Ba1 Cr1 O6 Sn1 Sr1 (F-43m); SCAN; magnetization M: 0.20 μB/atom
Al1 Pd8 (I4/mmm), at 1.5 GPa; GGA-PBEsol; density of electronic states g(E) within roughly 0.2 eV on either side of the Fermi level: 1.062 states/eV per atom
Cu1 Ga1 Mg4 (I422), at 2 GPa; WC; calculated bandgap: 0.00 eV
Co1 Ge1 Zr2 (P2_1/m); PET-OMat-S (machine-learned potential); isotropic shear modulus μ (Hill approximation): 50.07 GPa; VRH Young's modulus: 133.1 GPa; ν_VRH: 0.329; longitudinal wave velocity of the polycrystalline aggregate: 5.198 km/s; speed of sound (shear waves, polycrystal): 2.624 km/s; θ_D from the mean sound velocity: 334.7 K
gamma-Nb4N3; optPBE-vdW; density of electronic states g(E) within roughly 0.2 eV on either side of the Fermi level: 0.402 states/eV per atom
ordered Ga0.5Al0.5P0.5As0.5 (P3m1), +3% biaxial strain in the (0001) plane, other dimensions held; GGA-PBEsol (remark: doubtful); ε_s: 13.8
Cd5MgTe5S (Cm); r²SCAN; density: 6.351 g/cc; average nearest-neighbour interatomic distance: 2.785 angstrom; lattice parameter a: 7.492 angstrom; unit cell dimension b: 12.64 angstrom; c-axis lattice parameter: 7.396 angstrom; β (conventional cell): 110.2 degrees
Au3 Cu7 (C2/m), +1.2% uniaxial strain along [100]; r²SCAN; volume per atom: 13.4 Å³/atom
Ag1 O4 P1 Zn1 (I-4); SevenNet-0 (machine-learned potential); elastic constant C44: 24.16 GPa; ν_VRH: 0.343; longitudinal wave velocity of the polycrystalline aggregate: 4.105 km/s; speed of sound (shear waves, polycrystal): 2.009 km/s; θ_D from the mean sound velocity: 276.6 K
Ag1 Cu5 Ru2 (P3m1), -1.5% uniaxial strain along [0001]; GGA-PBEsol; R(589 nm): 66.98 %; index of refraction n for 589 nm light: 2.459; extinction coefficient k at 589 nm: 4.222; index of refraction n for 193 nm light: 1.126; extinction coefficient k at 193 nm: 1.831
CsSbN2 (Fd-3m), at 4 GPa; GW (G₀W₀@HSE06); calculated bandgap: 2.59 eV
BeAg2SiTe3S (P1); LDA; volume per atom: 24.0 Å³/atom
Ga1 Li1 Se2 (P-4m2); r²SCAN; CBM effective mass: 0.19 mₑ
Mg6 O8 Sn1 (Fm-3m), +1.5% biaxial strain in the (001) plane; rigid-ion Morse (force field); strain energy: 3.137 meV/atom; average in-plane stress (σ_xx + σ_yy)/2 (tensile > 0): 3.041 GPa
C2H4FNO (P-1); mBEEF; calculated smallest direct gap: 5.367 eV
C1 Hf2 Zn1 (P6_3/mmc); PET-OMat-S (machine-learned potential); isotropic shear modulus μ (Hill approximation): 70.08 GPa; VRH Young's modulus: 176.2 GPa; elastic constant C11: 260.2 GPa; elastic constant C12: 78.63 GPa; elastic constant C13: 59.46 GPa; elastic constant C33: 189.3 GPa